Simulation summary

LiCa4TaNb2O12 [I4/mmm, no. 139] by MACE-MPA-0 (machine-learned potential) -> lowest q = 0 optical phonon frequency ν_opt (minus sign if imaginary) -225.1 1/cm
intermetallic VMnCoPd [Pmmm, no. 47] by r²SCAN (remark: doubtful) -> lowest q = 0 optical phonon frequency ν_opt (minus sign if imaginary) 158.4 1/cm
WRe4Al [F-43m] by r²SCAN -> lowest q = 0 optical phonon frequency ν_opt (minus sign if imaginary) 60.52 1/cm
intermetallic CoCuBi [F-43m, no. 216] by optPBE-vdW -> lowest q = 0 optical phonon frequency ν_opt (minus sign if imaginary) 119.0 1/cm
Sn2Hg2Se3Te [R3m, no. 160] by PET-OMat-S (machine-learned potential) -> lowest q = 0 optical phonon frequency ν_opt (minus sign if imaginary) 17.51 1/cm
IrCoZnGa [F-43m] by PBEsol -> lowest q = 0 optical phonon frequency ν_opt (minus sign if imaginary) 170.2 1/cm
sodium gold manganese telluride (NaAu3MnTe4) [P-43m, no. 215] by SevenNet-0 (machine-learned potential) -> lowest q = 0 optical phonon frequency ν_opt (minus sign if imaginary) -44.71 1/cm
silver uranium fluoride (Ag2UF6) [P-62m, no. 189] by PBEsol+U -> lowest q = 0 optical phonon frequency ν_opt (minus sign if imaginary) 21.78 1/cm
Y3ScGeBiSe2 [Pm, no. 6] by PET-OMat-S (machine-learned potential) -> lowest q = 0 optical phonon frequency ν_opt (minus sign if imaginary) 69.57 1/cm
CdZnSeTe [R3m, no. 160], on the lattice of MgZnSeTe by PET-MAD-S 1.6 (machine-learned potential) -> lowest q = 0 optical phonon frequency ν_opt (minus sign if imaginary) 36.69 1/cm
InTlCl6 [R-3] by LDA -> lowest q = 0 optical phonon frequency ν_opt (minus sign if imaginary) 44.04 1/cm
HfMnIr2Co2Al2 [P-4m2, no. 115] by MACE-MPA-0 (machine-learned potential) -> lowest q = 0 optical phonon frequency ν_opt (minus sign if imaginary) 95.08 1/cm
intermetallic Mo3Cu [Pm-3n, no. 223] by PET-OMat-S (machine-learned potential) -> lowest q = 0 optical phonon frequency ν_opt (minus sign if imaginary) -27.98 1/cm
BaBi2HfO6 [R3] by MACE-MPA-0 (machine-learned potential) -> lowest q = 0 optical phonon frequency ν_opt (minus sign if imaginary) 72.11 1/cm
C4F6 [R-3m, no. 166], +2% biaxial strain in the (0001) plane by SevenNet-l3i5+D3(BJ) (machine-learned potential) -> lowest q = 0 optical phonon frequency ν_opt (minus sign if imaginary) -41.48 1/cm
Zn3Mn3Se2Te4 [P3m1, no. 156] by SevenNet-0 (machine-learned potential) -> lowest q = 0 optical phonon frequency ν_opt (minus sign if imaginary) 21.16 1/cm
intermetallic Nb6Mo5Ni [Immm, no. 71] by PBEsol -> lowest q = 0 optical phonon frequency ν_opt (minus sign if imaginary) 128.8 1/cm
intermetallic TaWCoAl6 [P2, no. 3] by PET-OMat-S (machine-learned potential) -> lowest q = 0 optical phonon frequency ν_opt (minus sign if imaginary) -79.14 1/cm
intermetallic VRh8 [I4/mmm, no. 139] by PBEsol -> lowest q = 0 optical phonon frequency ν_opt (minus sign if imaginary) 143.0 1/cm
MgZn5Se2Te4 [P3m1, no. 156] by PBEsol -> lowest q = 0 optical phonon frequency ν_opt (minus sign if imaginary) 22.45 1/cm
ZrFeH [Pmma] by PBEsol -> lowest q = 0 optical phonon frequency ν_opt (minus sign if imaginary) 137.1 1/cm
La4Sn3 [R-3] by PET-OMAD-S (machine-learned potential) (remark: doubtful: it relaxed to a cell whose proportions differ from the given one's by over 8%) -> lowest q = 0 optical phonon frequency ν_opt (minus sign if imaginary) 39.24 1/cm
intermetallic Fe4Co3Pd [I4/mmm, no. 139] by MACE-MPA-0 (machine-learned potential) (remark: doubtful: it relaxed to a cell whose proportions differ from the given one's by over 8%) -> lowest q = 0 optical phonon frequency ν_opt (minus sign if imaginary) 142.7 1/cm
intermetallic BaCd2Pd [Cmcm, no. 63] by PET-OMat-S (machine-learned potential) -> lowest q = 0 optical phonon frequency ν_opt (minus sign if imaginary) 56.26 1/cm
CClN [Pmmn, no. 59], at 1.5 GPa by PBEsol+D3(BJ) -> lowest q = 0 optical phonon frequency ν_opt (minus sign if imaginary) 92.71 1/cm
FeSn2C6P6 [P-31m, no. 162] by r2SCAN+rVV10 -> lowest q = 0 optical phonon frequency ν_opt (minus sign if imaginary) 27.77 1/cm
zirconium palladium germanide (ZrPdGe) [P-6m2, no. 187] by PBEsol -> lowest q = 0 optical phonon frequency ν_opt (minus sign if imaginary) 99.50 1/cm
calcium copper arsenide (CaCu5As4) [P-3m1, no. 164] by PET-MAD-S 1.6 (machine-learned potential) -> lowest q = 0 optical phonon frequency ν_opt (minus sign if imaginary) -45.53 1/cm
strontium copper sulfide (SrCu2S2) [I4/mmm, no. 139] by PBEsol+D3 -> lowest q = 0 optical phonon frequency ν_opt (minus sign if imaginary) 84.56 1/cm
Sr2BiNbO6 [C2/m] by SevenNet-0 (machine-learned potential) -> lowest q = 0 optical phonon frequency ν_opt (minus sign if imaginary) -45.82 1/cm
intermetallic Ti4MoIr3 [I4/mmm, no. 139] by r²SCAN -> lowest q = 0 optical phonon frequency ν_opt (minus sign if imaginary) 96.97 1/cm
lanthanum gold germanide (La4Au3Ge) [Pmm2, no. 25] by PET-OMat-S (machine-learned potential) -> lowest q = 0 optical phonon frequency ν_opt (minus sign if imaginary) 19.95 1/cm